First-principles data

According to r²SCAN, MoNi4 (space group I4/m) (at 600 K) has a median heat-carrier MFP of 7.0 nm, a median phonon group velocity (heat-carrying modes) of 2.6 km s⁻¹ and a median lifetime of heat-carrying phonons of 3.0 ps.